DFT results

| Crystal | Space group | Theory | Calculated band gap [eV] |
|---|---|---|---|
| BaZnPb | P63/mmc, #194 | HSE06 | 0.00 |